DFT results

DFT-PBEsol run on Co3NiSi8 (C2/m), +1% biaxial strain in the (001) plane finished: longest distance from Ni to its first shell of neighbours = 2.340 Å, strain normal to the (001) plane = -1.002 %
DFT-PBEsol run on O₇Sb₂Sn₂ (Fd-3m) finished: formation energy = -1.4 eV per atom